Within PET-MAD-S 1.6 (machine-learned potential), the (100) surface of MgIn2Ga2 (P4/mbm) (7.2 Å film) is found to have an E_surf of 0.55 J m⁻².